Computed values

Task: estimate the HSE06 on r2SCAN geometries result for an O atom (bonded to 1 In and 2 Ga; 2.61 Å from the defect) at interstitial H (charge -1; as H on metal; nearest metals In at 1.8 Å, Ga at 1.8 Å, Zn at 2.8 Å, Ga at 3.0 Å and In at 3.1 Å) in amorphous InGaZnO_x (In/Ga/Zn molar ratio 2/3/1) (remark: such values missed their lab check; a learned potential made the glass; usually not the lowest form at this charge).
Answer: C_Q (e²qQ/h) of ¹⁷O 5.20 MHz

Q: What does r2SCAN give for an O atom (bonded to 1 In and 3 Zn; 3.10 Å from the defect) at an O vacancy (charge +2; the missing O was bonded to 1 In, 1 Ga and 1 Zn; nearest metals In at 2.6 Å, Zn at 2.7 Å, Zn at 2.8 Å, Ga at 2.9 Å and In at 3.1 Å) in a-InGaZnO4 (cooling rate 270 K/ps) (remark: such values missed their lab check; a learned potential made the glass; includes a lasting rearrangement of the glass)?
A: The C_Q (e²qQ/h) of ¹⁷O is -2.46 MHz and the electric-field-gradient (EFG) asymmetry η is 0.87.